First-principles data

formula  symmetry  system  theory  remark  result  lab value
In4Al2P3SbAs2  R3, No. 146  -  DFT-HSE06  doubtful: it includes the strain energy of another functional's geometry  ΔE_f -0.35 eV per atom  -
FePTe  P21/c, No. 14  (001)-oriented surface, 11.0 Å film  DFT-PBEsol  -  E_vac − E_F 4.69 eV  -
Sc3CuZn3Si2  P-62m, No. 189  -  DFT-PBEsol  -  near-Fermi-level density of states (DOS, window half-width ≈ 0.4 eV) 0.322 states/eV per atom  -
AsP3  Pm, No. 6  2D sheet, 2 layers  r2SCAN+D3(BJ)  doubtful  E_vac − E_VBM 5.46 eV  -
La3Ir2  R-3, No. 148  -  AM05  -  near-Fermi-level density of states (DOS, window half-width ≈ 0.4 eV) 0.793 states/eV per atom  -
InGaAsSb  P2221, No. 17  (110)-oriented surface, 17.3 Å film  optPBE-vdW  -  EA 4.44 eV  -
Ag2PbBr4  C2/m, No. 12  -  DFT-PBEsol  -  atomic volume 30.2 Å^3/atom  -
SnGe2SiO8  P2/m  -  DFT-r2SCAN  doubtful: the cell and its end members may not have kept one structure  mixing energy relative to Ge3SiO8 and Sn3SiO8 in the P2/m structure 34.30 meV atom⁻¹  -
Pb3Sn2S2Te3  Cm, No. 8  (010)-oriented surface, 6.5 Å film  DFT-PBEsol  -  EA 4.04 eV  -
WCu4Al3  P4/mmm, No. 123  (110)-oriented surface, 7.8 Å film  HSEsol  -  near-Fermi-level density of states (DOS, window half-width ≈ 0.2 eV) 0.202 states/eV per atom  -
SrSnS2F  P4/nmm, No. 129  (100)-oriented surface, 3.9 Å film  DFT-PBEsol  -  E_vac − E_F 4.90 eV  -
AsNbO4  P-1, No. 2  2D sheet, 1 layer  rVV10  -  computed minimum direct energy gap 3.151 eV  -
Mg3Ga  Pm-3m, No. 221  (111)-oriented surface, 12.4 Å film  DFT (LDA)  -  computed energy gap 0.00 eV  -
Co3PtNi3  P63/m, No. 176  -  r2SCAN+rVV10  -  near-Fermi-level density of states (DOS, window half-width ≈ 0.4 eV) 0.915 states/eV per atom; spin polarization near E_F -67.95 %; max. atomic spin moment m_s 2.043 μ_B  -
TaNb2Ge6  C222  -  DFT-HSE06  -  near-Fermi-level density of states (DOS, window half-width ≈ 0.4 eV) 0.282 states/eV per atom  -
Cr2GaC MAX phase  P63/mmc  Pb substituting for Ga, 25% Pb  WC  -  near-Fermi-level density of states (DOS, window half-width ≈ 0.4 eV) 0.972 states/eV per atom; cell spin magnetic moment 0.000 μ_B; max. atomic spin moment m_s 0.000 μ_B  -
SrIn5  P6/mmm, No. 191  (10-10)-oriented surface, 9.0 Å film  r2SCAN+SOC  -  near-Fermi-level density of states (DOS, window half-width ≈ 0.2 eV) 0.432 states/eV per atom  -
Mg5In2Sn2  C2/m, No. 12  (001)-oriented surface, 6.2 Å film  SOGGA  -  E_vac − E_F 3.82 eV  -
Mg4AuCu2Al  C2/m, No. 12  -  HISS  -  computed energy gap 0.00 eV  -
Hf2VC3  P-3m1, No. 164  (10-10)-oriented surface, 5.5 Å film  DFT-r2SCAN  -  γ_surf 3.25 J m-2  -
InSbO2  R-3m, No. 166  -  SevenNet-0 (machine-learned potential)  -  atomic volume 16.6 Å^3/atom  -
diamond cubic silicon  -  (311)-oriented surface, 13.1 Å film, hydrogen-capped  DFT-HSE06  -  computed energy gap 1.63 eV  bulk Si (diamond, Fd-3m): band gap = 1.17 eV
SrBiO2Cl  P21/m, No. 11  (010)-oriented surface, 6.3 Å film  DFT (LDA)  -  E_vac − E_VBM 5.53 eV  -
Sc2RhGa3  P63/mmc  (10-10) surface, 9.1 Å film  r2SCAN+rVV10  -  γ_surf 1.52 J m-2  -